DFT results

compound; space group; functional; result
SrRb2H2F2; I4/mmm, No. 139; r2SCAN+rVV10; "frequency of the highest optical mode at q = 0 neglecting LO–TO splitting 1006 cm^-1; wavenumber of the most intense infrared absorption band 263 cm^-1; IR intensity ratio I_max/ΣI 58 %; integrated intensity of the strongest infrared band 3628 km/mol per formula unit; volume-normalized sum of all IR mode intensities 38.57 km/mol per Å³"
Cu2SrSi2; I4/mmm, No. 139; r²SCAN; "frequency of the highest optical mode at q = 0 neglecting LO–TO splitting 331 cm^-1; frequency of the lowest-lying optical mode 93 cm^-1; r.m.s. frequency √⟨ω²⟩ of the vibrational modes 204 cm^-1"
K2NaAlH6; Fm-3m; r²SCAN; "frequency of the highest optical mode at q = 0 neglecting LO–TO splitting 1590 cm^-1; wavenumber of the most intense infrared absorption band 757 cm^-1; IR intensity ratio I_max/ΣI 65 %; integrated intensity of the strongest infrared band 9262 km/mol per formula unit; volume-normalized sum of all IR mode intensities 110.64 km/mol per Å³"
LaLu5Ru2Rh2; P4/mmm; r²SCAN; "frequency of the highest optical mode at q = 0 neglecting LO–TO splitting 171 cm^-1; frequency of the lowest-lying optical mode 30 cm^-1; frequency of La vibrating in phase with its periodic images 58 cm^-1"
Cu3BaLi4; P-62m, No. 189; r²SCAN; "frequency of the highest optical mode at q = 0 neglecting LO–TO splitting 399 cm^-1; frequency of the lowest-lying optical mode 39 cm^-1; frequency of Ba vibrating in phase with its periodic images 43 cm^-1"
Li6CaMg2Cu; R-3m; r²SCAN; "frequency of the highest optical mode at q = 0 neglecting LO–TO splitting 379 cm^-1; frequency of the lowest-lying optical mode 74 cm^-1; frequency of Ca vibrating in phase with its periodic images 108 cm^-1"
Pb3CuCa; Pm-3m, No. 221; r²SCAN; "frequency of the highest optical mode at q = 0 neglecting LO–TO splitting 180 cm^-1; frequency of the lowest-lying optical mode -59 cm^-1"
PdRb2O2; I4/mmm, No. 139; GGA-PBEsol; "frequency of the highest optical mode at q = 0 neglecting LO–TO splitting 710 cm^-1; wavenumber of the most intense infrared absorption band 710 cm^-1; IR intensity ratio I_max/ΣI 62 %; integrated intensity of the strongest infrared band 599 km/mol per formula unit; volume-normalized sum of all IR mode intensities 8.32 km/mol per Å³"
RhAgCs2F6; Fm-3m, No. 225; r2SCAN+rVV10; "frequency of the highest optical mode at q = 0 neglecting LO–TO splitting 498 cm^-1; position of the strongest Raman peak 498 cm^-1; Raman scattering efficiency of the strongest peak above 50 cm⁻¹ 3402.9 10⁻⁹ per cm and steradian; total Raman scattering efficiency above 50 cm⁻¹ (excluding LO modes) 4673.3 10⁻⁹ per cm and steradian; area fraction of the strongest peak in the Raman spectrum 73 %"
olivine-type Mg2SiS4; -; r²SCAN; "frequency of the highest optical mode at q = 0 neglecting LO–TO splitting 565 cm^-1; position of the strongest Raman peak between 120 and 400 cm⁻¹ 334 cm^-1; dS/dΩ of the strongest Raman line within 120–400 cm⁻¹ 52.8 10⁻⁹ per cm and steradian; Raman efficiency summed over all non-longitudinal modes between 120 and 400 cm⁻¹ 276.8 10⁻⁹ per cm and steradian; Raman area ratio A_peak/A_total (strongest peak within 120–400 cm⁻¹ over full spectrum) 8 %"
ScRh3B2; P-62m; r²SCAN; "frequency of the highest optical mode at q = 0 neglecting LO–TO splitting 635 cm^-1; frequency of the lowest-lying optical mode 38 cm^-1; frequency of Sc vibrating in phase with its periodic images 117 cm^-1"
CoBaNaH6; F-43m, No. 216; r²SCAN; "frequency of the highest optical mode at q = 0 neglecting LO–TO splitting 1801 cm^-1; wavenumber of the most intense infrared absorption band 1599 cm^-1; IR intensity ratio I_max/ΣI 84 %; integrated intensity of the strongest infrared band 5194 km/mol per formula unit; volume-normalized sum of all IR mode intensities 56.76 km/mol per Å³"
Si2N2IBr; C2; r2SCAN+rVV10; "frequency of the highest optical mode at q = 0 neglecting LO–TO splitting 959 cm^-1; position of the strongest Raman peak between 120 and 400 cm⁻¹ 171 cm^-1; dS/dΩ of the strongest Raman line within 120–400 cm⁻¹ 347.2 10⁻⁹ per cm and steradian; Raman efficiency summed over all non-longitudinal modes between 120 and 400 cm⁻¹ 682.7 10⁻⁹ per cm and steradian; Raman area ratio A_peak/A_total (strongest peak within 120–400 cm⁻¹ over full spectrum) 29 %"
RaBaTi2O6; R3m; r²SCAN; "frequency of the highest optical mode at q = 0 neglecting LO–TO splitting 772 cm^-1; position of the strongest Raman peak between 120 and 400 cm⁻¹ 335 cm^-1; dS/dΩ of the strongest Raman line within 120–400 cm⁻¹ 1534.9 10⁻⁹ per cm and steradian; Raman efficiency summed over all non-longitudinal modes between 120 and 400 cm⁻¹ 3240.2 10⁻⁹ per cm and steradian; integrated intensity of the dominant Raman line in the 120 to 400 cm⁻¹ window normalised to the sum over all lines above 50 cm⁻¹ (LO lines excluded) 34 %"
Ca2BN2I; R-3m, No. 166; r²SCAN; "frequency of the highest optical mode at q = 0 neglecting LO–TO splitting 1756 cm^-1; position of the strongest Raman peak between 120 and 400 cm⁻¹ 327 cm^-1; dS/dΩ of the strongest Raman line within 120–400 cm⁻¹ 69.7 10⁻⁹ per cm and steradian; Raman efficiency summed over all non-longitudinal modes between 120 and 400 cm⁻¹ 80.2 10⁻⁹ per cm and steradian; Raman area ratio A_peak/A_total (strongest peak within 120–400 cm⁻¹ over full spectrum) 34 %"
In2(C2O4)(SeO3)2·4H2O; P-1, No. 2; r2SCAN+rVV10; "frequency of the highest optical mode at q = 0 neglecting LO–TO splitting 3709 cm^-1; position of the strongest Raman peak between 700 and 1400 cm⁻¹ 860 cm^-1; dS/dΩ of the strongest Raman line within 700–1400 cm⁻¹ 77.4 10⁻⁹ per cm and steradian; Raman efficiency summed over all non-longitudinal modes between 700 and 1400 cm⁻¹ 152.7 10⁻⁹ per cm and steradian; Raman area ratio A_peak/A_total (strongest peak within 700–1400 cm⁻¹ over full spectrum) 12 %"
α-dibasic lead sulfate; -; r2SCAN+rVV10; "frequency of the highest optical mode at q = 0 neglecting LO–TO splitting 1139 cm^-1; position of the strongest Raman peak between 120 and 400 cm⁻¹ 143 cm^-1; dS/dΩ of the strongest Raman line within 120–400 cm⁻¹ 377.2 10⁻⁹ per cm and steradian; Raman efficiency summed over all non-longitudinal modes between 120 and 400 cm⁻¹ 637.0 10⁻⁹ per cm and steradian; Raman area ratio A_peak/A_total (strongest peak within 120–400 cm⁻¹ over full spectrum) 31 %"
LiPdH2; R-3m; r²SCAN; "frequency of the highest optical mode at q = 0 neglecting LO–TO splitting 1050 cm^-1; frequency of the lowest-lying optical mode 221 cm^-1; frequency of H vibrating in phase with its periodic images 655 cm^-1"
ZrNiH3; Cmcm; r²SCAN; "frequency of the highest optical mode at q = 0 neglecting LO–TO splitting 1374 cm^-1; frequency of the lowest-lying optical mode 99 cm^-1; frequency of H vibrating in phase with its periodic images 1101 cm^-1"
BiSbF6; Pm, No. 6; r2SCAN+rVV10; "frequency of the highest optical mode at q = 0 neglecting LO–TO splitting 520 cm^-1; position of the strongest Raman peak between 120 and 400 cm⁻¹ 399 cm^-1; dS/dΩ of the strongest Raman line within 120–400 cm⁻¹ 72.7 10⁻⁹ per cm and steradian; Raman efficiency summed over all non-longitudinal modes between 120 and 400 cm⁻¹ 346.1 10⁻⁹ per cm and steradian; Raman area ratio A_peak/A_total (strongest peak within 120–400 cm⁻¹ over full spectrum) 11 %"
Pd7Cs4H4; P-3m1, No. 164; r²SCAN; "frequency of the highest optical mode at q = 0 neglecting LO–TO splitting 1120 cm^-1; wavenumber of the most intense infrared absorption band 998 cm^-1; IR intensity ratio I_max/ΣI 59 %; integrated intensity of the strongest infrared band 920 km/mol per formula unit; volume-normalized sum of all IR mode intensities 4.91 km/mol per Å³"
Pd2CsH; Fd-3m, No. 227; r²SCAN; "frequency of the highest optical mode at q = 0 neglecting LO–TO splitting 1048 cm^-1; wavenumber of the most intense infrared absorption band 948 cm^-1; IR intensity ratio I_max/ΣI 91 %; integrated intensity of the strongest infrared band 511 km/mol per formula unit; volume-normalized sum of all IR mode intensities 7.50 km/mol per Å³"
Ni2Ta2H3; P-4m2, No. 115; r²SCAN; "frequency of the highest optical mode at q = 0 neglecting LO–TO splitting 1303 cm^-1; frequency of the lowest-lying optical mode 87 cm^-1; frequency of H vibrating in phase with its periodic images 1123 cm^-1"
Li2RhP2; Cmce; r²SCAN; "frequency of the highest optical mode at q = 0 neglecting LO–TO splitting 489 cm^-1; frequency of the lowest-lying optical mode -30 cm^-1"